DFT results

DFT-r2SCAN run on Fe3C [P6322] finished: lattice parameter a = 4.665 angstrom, lattice constant c = 4.321 angstrom [experiment: a = 4.77, c = 4.35 Å (ε)]
PET-OMAD-S (machine-learned potential) run on ScPdSn [#189] finished: elastic stiffness coefficient c44 = 62.27 GPa, largest normal-mode wavenumber at the simulation cell's Brillouin-zone center = 217.6 1/cm, Poisson's ratio νH in the Hill approximation = 0.314, polycrystalline longitudinal elastic wave velocity vl = 4.677 km/s, speed of sound (shear waves, polycrystal) = 2.435 km/s, elastic-constant Debye temperature TD = 304.4 K
r²SCAN+D3(BJ)-ATM run on YScCS [#186], N_C, 1/8 substitution finished: ΔE_sub = -2.63 eV
GW (G0W0@r²SCAN) run on ZnSiN₂ [#122] finished: theoretical band-gap energy = 4.69 eV
r²SCAN+SOC run on NbSiSb [#129], (101)-oriented surface, thickness t = 6.6 Å (remark: doubtful: it includes the strain energy of another functional's geometry) finished: surface formation energy = 1.67 J/m^2
DFT-HSE06 run on Sn₄Si₄CGe₇ [#8] finished: theoretical energy separation between the highest filled and lowest empty states = 0.000 eV
DFT-PBEsol run on V₂Pt₉Ag [#123], Ir_Pt (site 1 of 4), 1/18 substitution finished: ΔE_sub = 0.82 eV
DFT-r2SCAN run on V3MnIr4 [Cmmm], Ag substituting for Ir (site 2 of 2), 1 in 16 (remark: doubtful) finished: lattice parameter a = 7.239 angstrom, lattice constant b = 7.838 angstrom, lattice constant c = 3.903 angstrom, average bond length at the dopant site (12 nearest neighbors) = 2.745 angstrom, lattice volume change on a per-atom basis = 0.794 %
r²SCAN+SOC run on V₆Mo [#12], (100)-oriented surface, thickness t = 4.4 Å finished: density of states N(E) averaged over approximately EF ± 0.2 eV = 1.153 states/eV per atom
DFT-r2SCAN run on WRu₅ [#189], (10-10)-oriented surface, thickness t = 16.3 Å finished: density of states N(E) averaged over approximately EF ± 0.2 eV = 1.004 states/eV per atom
DFT-r2SCAN run on In₆P₂AsSb₃ [#25], neutral Inᵢ, 24-atom supercell finished: greatest distance moved by any host atom = 1.928 angstrom
DFT (LDA) run on Ti₂Co₃Al₃ [#99] finished: density of states N(E) averaged over approximately EF ± 0.4 eV = 0.653 states/eV per atom